| Crystal | Space group | Method | Result |
|---|---|---|---|
| AlPdRhMg | F-43m | DFT (r2SCAN) | unscreened Drude plasma frequency ħω_p 5.74 eV; lowest plasmon energy ħω_pl 17.24 eV; plasmonic quality factor −ε1/ε2 at 633 nm 0.40; opaque-surface solar absorptance α_sol 39 %; luminous transmittance T_lum for a 10 nm thin film 37 %; mean imaginary part of the interband dielectric function from 800 to 2500 nm 23 |
| Cu2OSe | Cmcm | DFT (r2SCAN) | unscreened Drude plasma frequency ħω_p 3.52 eV; lowest unscreened intraband plasma energy over electric-field directions 2.45 eV; lowest plasmon energy ħω_pl 3.49 eV; width of the transparent region above the plasmon frequency 0.00 eV; plasmonic quality factor −ε1/ε2 at 633 nm 0.43; opaque-surface solar absorptance α_sol 45 % |